Relaxed structures from a DFT study of In on Al's site in Al7BN8 (Cm)

They can include metastable forms and reference structures, such as a clean host or a free molecule. Learned potentials proposed many of the starting structures, and made any amorphous part.

A periodic cell (Al41B6InN48, charge +2), relaxed in r2SCAN with forces of up to 0.30 eV/Å left:
96
Lattice="9.7657 0 0.0055 4.8829 -9.1373 0.0027 -0.0177 0 -10.5579" pbc="T T T"
N 8.026 -3.048 -10.545
Al 9.896 -3.037 -10.544
Al 5.053 -0.009 -10.547
Al 12.32 -7.658 -9.861
N 5.213 -7.609 -9.692
N 10.382 -7.565 -9.659
Al 7.355 -4.525 -9.661
Al 7.379 -1.575 -9.673
N 10.403 -1.471 -9.651
In 7.321 -7.651 -9.563
Al 2.456 -4.601 -9.638
N 10.36 -4.574 -9.615
N 5.467 -4.536 -9.633
N 5.513 -1.55 -9.627
Al 2.512 -1.529 -9.649
N 12.633 -7.824 -8.019
Al 4.672 -7.504 -7.937
Al 10.751 -7.526 -7.863
Al 4.948 -4.521 -7.86
Al 9.777 -4.514 -7.865
Al 5.022 -1.503 -7.859
Al 9.851 -1.504 -7.906
N 7.88 -4.576 -7.804
N 7.938 -1.759 -7.812
N 3.015 -4.64 -7.739
N 3.107 -1.421 -7.729
N 7.029 -8.187 -7.391
N 5.614 -8.914 -7.099
N 10.422 -9.104 -6.978
N 5.381 -6.065 -7.018
B 7.335 -3.078 -6.975
N 5.723 -3.033 -7.001
N 10.425 -2.991 -7.005
Al 7.409 -0.185 -6.979
Al 7.197 -6.159 -6.913
N 10.663 -5.927 -6.934
Al 2.492 -3.007 -6.931
B 2.804 -0.237 -6.81
B 12.134 -5.62 -6.737
N 12.729 -6.005 -5.379
N 7.877 -3.067 -5.42
N 12.925 -9.134 -5.276
Al 4.862 -6.054 -5.263
N 8.006 -6.13 -5.283
Al 9.768 -3.022 -5.282
N 3.065 -0.1 -5.329
Al 5.028 -9.084 -5.248
Al 9.866 -6.074 -5.225
N 3.146 -3.052 -5.23
Al 5.026 -3.04 -5.244
Al 4.96 -0.003 -5.237
N 5.518 -7.557 -4.374
N 10.393 -7.617 -4.362
Al 12.263 -7.633 -4.377
N 5.514 -4.585 -4.362
Al 7.388 -4.609 -4.375
N 10.368 -4.517 -4.351
N 5.541 -1.506 -4.353
Al 7.41 -1.509 -4.369
N 10.405 -1.515 -4.386
Al 7.397 -7.604 -4.348
Al 2.478 -4.486 -4.291
Al 2.515 -1.601 -4.303
N 12.828 -7.72 -2.557
Al 4.977 -7.61 -2.587
Al 9.856 -7.6 -2.574
Al 9.834 -4.567 -2.572
Al 4.98 -4.542 -2.583
Al 4.98 -1.54 -2.577
Al 9.86 -1.505 -2.595
N 7.949 -1.414 -2.557
N 7.941 -7.502 -2.524
N 7.927 -4.693 -2.548
N 3.061 -4.424 -2.503
N 3.062 -1.678 -2.503
N 5.719 -6.076 -1.75
B 7.349 -0.051 -1.771
N 5.727 -0.003 -1.764
N 5.573 -9.13 -1.74
B 7.346 -6.062 -1.742
N 10.433 -6.079 -1.731
Al 12.265 -6.074 -1.737
B 2.471 -3.047 -1.711
N 5.564 -3.041 -1.707
Al 7.402 -3.048 -1.715
N 10.605 -3.036 -1.737
Al 2.528 -0.02 -1.722
N 7.906 -5.977 -0.204
N 7.86 -0.076 -0.24
N 2.994 -3.068 -0.091
Al 9.74 -0.021 -0.056
Al 9.788 -6.061 -0.011
N 12.864 -6.054 -0.006
Al 4.961 -6.038 -0.031
Al 4.89 -3.038 -0.002
N 3.223 -0.129 -0.028

A periodic cell (Al41B6InN48, charge +4), relaxed in r2SCAN with forces of up to 0.34 eV/Å left:
96
Lattice="9.7657 0 0.0055 4.8829 -9.1373 0.0027 -0.0177 0 -10.5579" pbc="T T T"
Al 9.979 -6.171 -10.5
N 8.011 -3.082 -10.545
N 10.532 -7.684 -9.687
Al 12.38 -7.647 -9.702
Al 2.501 -1.679 -9.741
Al 7.353 -1.561 -9.659
N 10.398 -1.517 -9.659
N 5.246 -7.681 -9.603
Al 2.523 -4.665 -9.641
N 5.531 -4.598 -9.641
N 10.384 -4.595 -9.602
N 5.475 -1.611 -9.632
N 8.322 -6.037 -9.501
Al 7.349 -4.361 -9.445
In 7.169 -8.24 -9.161
N 8.346 -6.673 -8.341
Al 10.182 -7.515 -7.923
Al 4.943 -4.546 -7.86
Al 4.959 -1.488 -7.859
Al 9.792 -1.538 -7.897
Al 4.814 -7.553 -7.795
N 12.716 -7.457 -7.771
N 3.052 -4.692 -7.81
Al 9.831 -4.466 -7.813
N 7.9 -1.555 -7.814
N 2.993 -1.358 -7.786
N 7.911 -4.174 -7.677
N 10.355 -9.075 -7.018
Al 12.219 -9.122 -6.962
N 5.553 -6.082 -7.015
N 10.608 -5.985 -6.985
B 12.232 -6.04 -6.969
Al 2.487 -3.101 -6.965
N 5.674 -3.001 -7.007
N 10.432 -2.977 -6.974
N 0.865 -0.003 -7.033
Al 7.347 -5.771 -6.945
B 7.33 -2.936 -6.948
B 2.3 -0.438 -6.747
N 12.731 -6.081 -5.416
N 7.845 -2.987 -5.37
N 2.938 -0.073 -5.438
N 12.866 -9.13 -5.257
Al 4.864 -6.077 -5.277
N 7.998 -6.093 -5.298
Al 9.872 -6.08 -5.254
N 3.116 -3.057 -5.259
Al 4.988 -3.034 -5.257
Al 9.741 -3.019 -5.261
Al 4.865 -0.006 -5.291
Al 0.068 -0.002 -5.226
Al 7.332 -7.607 -4.469
N 5.473 -7.589 -4.387
N 10.334 -7.636 -4.38
Al 12.224 -7.64 -4.38
N 5.493 -4.59 -4.377
Al 7.364 -4.559 -4.411
Al 2.462 -4.545 -4.38
N 10.345 -4.537 -4.361
N 5.463 -1.488 -4.369
N 10.371 -1.533 -4.353
Al 2.47 -1.621 -4.313
Al 7.34 -1.472 -4.344
Al 4.913 -7.673 -2.614
Al 9.832 -7.621 -2.6
N 7.879 -7.469 -2.589
N 7.882 -4.778 -2.556
Al 9.828 -4.61 -2.589
Al 4.918 -4.548 -2.615
Al 4.94 -1.557 -2.592
Al 9.821 -1.537 -2.583
N 12.78 -7.761 -2.547
N 3.012 -4.47 -2.549
N 3.025 -1.687 -2.513
N 7.907 -1.429 -2.524
B 7.204 -6.123 -2.23
N 5.75 -6.121 -1.8
B 2.44 -3.106 -1.763
N 5.693 -0.022 -1.78
B 7.318 -0.047 -1.76
N 10.384 -6.114 -1.699
Al 12.252 -6.12 -1.736
N 5.531 -3.073 -1.73
Al 7.358 -3.078 -1.711
N 10.573 -3.079 -1.748
N 0.655 -0.012 -1.731
Al 2.482 -0.021 -1.737
N 7.852 -0.071 -0.176
N 2.996 -3.168 -0.149
N 3.23 -0.177 -0.051
Al 9.702 -0.078 -0.059
Al 5.032 -6.105 -0.02
N 12.927 -6.115 -0.022
Al 4.902 -3.098 -0.019
Al 9.897 -3.075 -0.005
Al 5.103 -0.061 -0.013
